Computed values

At the optB86b-vdW+U level, LaTiAl₂O₆ (space group #121) (at 1.5 GPa) shows a net magnetic moment μ of 0.10 μB/atom. According to PW91, In₂GaAlO₆ (space group #187) has an electron effective mass m* of 0.21 mₑ.